{"formula": "InSe", "case": "two-dimensional crystal", "xc": "PBE+D4", "computed band gap [eV]": 1.62}
{"formula": "Ge", "case": "two-dimensional crystal", "xc": "DFT-PBEsol", "remark": "doubtful", "work function [eV]": 4.57}
{"formula": "Co2GeSi", "sg": "No. 4", "xc": "HSE03", "computed band gap [eV]": 0.00}
{"formula": "Sr2CrCoO6", "sg": "P4/mmm", "xc": "SevenNet-0 (machine-learned potential)", "volume [Å³/atom]": 11.8}